Calculated properties

[GGA-PBEsol] hafnium germanate [Cmmm], at the lattice parameters of TiGeO4: lowest ω_opt(Γ) (< 0 if imaginary) = -77.62 cm^-1, ⟨ε∞⟩ = 4.484, n_avg (long-wavelength limit, mean over directions) = 2.118